| Formula | Space group | Case | Functional | Remark | Result |
|---|---|---|---|---|---|
| CdTe (cadmium telluride) | - | P substituting for Te adjacent to a Te vacancy, charge +1, atom: P with 4 Cd at 2.46 to 2.54 Å, part of the defect | PBEsol ΔSCF on r2SCAN geometries | such values missed their lab check, which had only other elements | ΔE_B(P 2p) relative to P_Te (q = -1) 0.55 eV |
| GaN (gallium(III) nitride) | - | Be substituting for Ga adjacent to P substituting for N, charge +1, atom: P with 1 N at 1.89 Å, 1 Be at 2.14 Å and 3 Ga at 2.24 to 2.49 Å, part of the defect | r2SCAN ΔSCF | such values missed their lab check, which had only other elements | ΔE_B(P 2p) relative to P_Ga (q = +2) -4.46 eV; initial-state component of the P 2p XPS chemical shift, referenced to phosphorus substituting for gallium in the +2 charge state -3.87 eV; P 2p XPS shift due to final-state effects (referenced to phosphorus substituting for gallium in the +2 charge state) -0.59 eV |
| 4H-silicon carbide | - | Be substituting for Si adjacent to P substituting for Si, 4H polytype, charge -1, on the Si site with 4 C at 1.88 to 1.89 Å and the Si site with 4 C at 1.89 to 1.90 Å, atom: P with 4 C at 1.76 to 1.84 Å, part of the defect | PBEsol ΔSCF on r2SCAN geometries | such values missed their lab check, which had only other elements | ΔE_B(P 2p) relative to P_Si (q = +1) -0.96 eV |
| zinc-blende GaP | F-43m | Sb on Ga's site, charge +2, atom: P with 3 Ga at 2.41 Å and 1 Sb at 2.49 Å, 2.5 Å from the defect | PBEsol ΔSCF on r2SCAN geometries | such values missed their lab check, which had only other elements; one k-point can split like atoms by about 0.3 eV | P 2p BE shift vs. pristine crystal 1.13 eV |
| InP (indium(III) phosphide) | - | N substituting for P adjacent to a P vacancy, charge -1, atom: P with 4 In at 2.54 to 2.63 Å, 4.1 Å from the defect | r2SCAN ΔSCF | such values missed their lab check, which had only other elements; one k-point can split like atoms by about 0.3 eV | P 2p BE shift vs. pristine crystal -0.45 eV; initial-state contribution to the P 2p core-level shift relative to the perfect crystal -0.38 eV; final-state term of the P 2p CLS (referenced to the defect-free bulk) -0.07 eV |
| sinoite (disilicon dinitride oxide) | - | P substituting for Si adjacent to P substituting for Si, charge 0, atom: P with 3 N at 1.53 to 1.68 Å and 1 O at 1.58 Å, part of the defect | HSE06 ΔSCF on r2SCAN geometries | such values missed their lab check, which had only other elements | ΔE_B(P 2p) relative to P_Si (q = +1) -1.85 eV |
| zircon-type ZrSiO₄ | - | N substituting for O adjacent to P substituting for Si, charge -2, atom: P with 1 N at 1.57 Å, 2 O at 1.63 Å and 1 Si at 2.30 Å, part of the defect | HSE06 ΔSCF on r2SCAN geometries | such values missed their lab check, which had only other elements | ΔE_B(P 2p) relative to P_Si (q = +1) -4.03 eV |